DFT results

Na2NiSiO4 in Pc
functional: r2SCAN+U
modulus of rigidity: 16 GPa
Young's modulus E: 46 GPa

smithite (AgAsS2) in C2/c
functional: r2SCAN+rVV10
modulus of rigidity: 15 GPa
Young's modulus E: 40 GPa

MoNi4 in I4/m
functional: r²SCAN
modulus of rigidity: 97 GPa
Young's modulus E: 258 GPa
experiment: Ni0.8Mo0.2 (alloy, Fm-3m): Young's modulus = 189 GPa (film, electrodeposited, 29 wt% Mo, about 6 nm grains, nanoindentation)

ZrNbGa in I4/mmm
functional: r²SCAN
modulus of rigidity: 48 GPa
Young's modulus E: 130 GPa

Zr2TiN2 in Immm
functional: r²SCAN
modulus of rigidity: 80 GPa
Young's modulus E: 212 GPa

Hf2GeN in P63/mmc
functional: PBEsol
modulus of rigidity: 91 GPa
Young's modulus E: 235 GPa

orthorhombic MnCoSi in Pnma
functional: r²SCAN
modulus of rigidity: 93 GPa
Young's modulus E: 236 GPa

Tl2SnAs2O6 in R-3m
functional: r2SCAN+rVV10
modulus of rigidity: 26 GPa
Young's modulus E: 68 GPa

Zr3AgN in Cmcm
functional: r²SCAN
modulus of rigidity: 65 GPa
Young's modulus E: 169 GPa

Li2Sn2S3 in C2/c
functional: r2SCAN+rVV10
modulus of rigidity: 19 GPa
Young's modulus E: 45 GPa

Sm2NiMnO6 in P21/c
functional: r²SCAN
modulus of rigidity: 87 GPa
Young's modulus E: 225 GPa

Sr2Ru3O8 in C2/m
functional: r²SCAN
modulus of rigidity: 30 GPa
Young's modulus E: 85 GPa

Nb6RhAu in Pm-3
functional: PBEsol
modulus of rigidity: 87 GPa
Young's modulus E: 229 GPa

MnNi3Ga in Cmmm
functional: r²SCAN
modulus of rigidity: 82 GPa
Young's modulus E: 212 GPa

GaOF in P41212
functional: r²SCAN
modulus of rigidity: 31 GPa
Young's modulus E: 85 GPa

BaSi(PO4)2 in C2/m
functional: r²SCAN
modulus of rigidity: 62 GPa
Young's modulus E: 150 GPa

AgZn2InS4 in I-42m
functional: r²SCAN
modulus of rigidity: 23 GPa
Young's modulus E: 63 GPa

RbPd4S2 in Cmmm
functional: r²SCAN
modulus of rigidity: 20 GPa
Young's modulus E: 54 GPa

AuGa15Bi8P8 in C2
functional: r2SCAN+rVV10
modulus of rigidity: 30 GPa
Young's modulus E: 78 GPa

La3TiO in Pm-3m
functional: PBEsol
modulus of rigidity: 35 GPa
Young's modulus E: 90 GPa

AgZn2InTe4 in I-42m
functional: r2SCAN+rVV10
modulus of rigidity: 18 GPa
Young's modulus E: 49 GPa

W3GaAl3Ge2 in C2
functional: r²SCAN
modulus of rigidity: 114 GPa
Young's modulus E: 284 GPa

BaSe2S in P-421m
functional: r2SCAN+rVV10
modulus of rigidity: 22 GPa
Young's modulus E: 54 GPa

1T-PdTe2
functional: r2SCAN+rVV10
modulus of rigidity: 27 GPa
Young's modulus E: 70 GPa